First-principles data

pristine W(110), reaction Mo(C6H6)2 → Mo(C6H6)* + C6H6*, 1.13 nm² cell | optB88-vdW//r2SCAN+rVV10 (remark: r2SCAN+rVV10 missed its lab check on barriers; a higher saddle may lie on the way; a structure isn't fully relaxed; crowded by its periodic images) | E_TS − E(separated reactants): -2.77 eV
amorphous TiO2 with 4.1 OH/nm², reaction O-[C4H12NSi]* + MoO2Cl2 → O-MoOCl2(O[C4H12NSi])* at a full inhibitor layer of bis(dimethylamino)dimethylsilane (bound by SiMe2(NMe2)2 + H* → SiC4H12N* + C2H7N; 2.0 per nm²), 1.46 nm² cell | rev-vdW-DF2//r2SCAN+rVV10 (remark: not checked against measurements; one patch of a glass that a learned potential made) | E_TS − E(separated reactants): -0.01 eV | activation energy E_a referenced to the adsorbed state: 0.89 eV | reaction energy with the products still adsorbed, referenced to the separated reactants: -0.85 eV
bare Ru(0001), reaction Ru(C6H6)(chd) → C12H13Ru* + H* (by C-H scission; Ru(C6H6)(chd) = (benzene)(1,3-cyclohexadiene)ruthenium) at a full inhibitor layer of butanethiol (bound by BuSH → C4H9S* + ½ H2; 5.7 per nm²), less one molecule per cell,, 1.57 nm² cell | optB88-vdW//r2SCAN+rVV10 (remark: not checked against measurements; an unconfirmed saddle) | E_TS − E(separated reactants): 0.93 eV | activation energy E_a referenced to the adsorbed state: 1.78 eV | shift of the transition-state energy by the inhibitor, inhibited less uninhibited surface, each at its best site: 3.39 eV
pristine Cu(111), reaction RuO4 → RuO3* + O* at a full inhibitor layer of HCOOH (bound by HCOOH → CHO2* + ½ H2; 6.7 per nm²), less one molecule per cell,, 1.48 nm² cell | r2SCAN+rVV10 (remark: not checked against measurements; from a constrained structure, not a true saddle; the inhibitors move aside, over an unknown barrier) | E_TS − E(separated reactants): -1.71 eV | activation energy E_a referenced to the adsorbed state: 0.80 eV | shift of the transition-state energy by the inhibitor, inhibited less uninhibited surface, each at its best site: 1.10 eV
pristine Mo(110), reaction MoCp2H2 → MoH(C5H5)2* + H* (MoCp2H2 = bis(cyclopentadienyl)dihydridomolybdenum), 1.12 nm² cell | rev-vdW-DF2//r2SCAN+rVV10 (remark: r2SCAN+rVV10 missed its lab check on barriers; a lower path may exist; the saddle may be that of another motion) | E_TS − E(separated reactants): -2.91 eV
amorphous Al2O3 with 7.2 OH/nm², reaction MoO2Br2 → MoO2Br* + Br* at a full inhibitor layer of acetylacetone (enol) (bound by Hacac + OH* → C5H7O2* + H2O; 3.6 per nm²), less one molecule per cell,, 1.11 nm² cell | HSE06-D3(BJ)//r2SCAN+rVV10 (remark: not checked against measurements; from a constrained structure, not a true saddle; one patch of a glass that a learned potential made; the slab has a lower form) | E_TS − E(separated reactants): -0.09 eV | activation energy E_a referenced to the adsorbed state: 1.16 eV | shift of the transition-state energy by the inhibitor, inhibited less uninhibited surface, each at its best site: 0.52 eV
clean TiN(100), reaction Mo(cht)(CO)3 → Mo(cht)(CO)2* + CO* (Mo(cht)(CO)3 = tricarbonyl(cycloheptatriene)molybdenum), 1.16 nm² cell | r2SCAN+rVV10 (remark: this method missed its lab check on barriers) | E_TS − E(separated reactants): -1.06 eV
amorphous Si3N4 with 4.3 NH2 and 4.3 NH per nm², reaction [C2H3O2]* + Mo(cht)(CO)3 → [C2H3O2]Mo(cht)(CO)2* + CO (Mo(cht)(CO)3 = tricarbonyl(cycloheptatriene)molybdenum) at a full inhibitor layer of acetic acid (bound by AcOH + NH2* → C2H3O2* + NH3; 4.3 per nm²), less one molecule per cell,, 1.16 nm² cell | ωB97M-V//r2SCAN+rVV10 (remark: not checked against measurements; an unconfirmed saddle; its edge-sharing tetrahedra may be unusually reactive; one patch of a glass that a learned potential made; the slab has a lower form) | E_TS − E(separated reactants): 0.53 eV | activation energy E_a referenced to the adsorbed state: 1.48 eV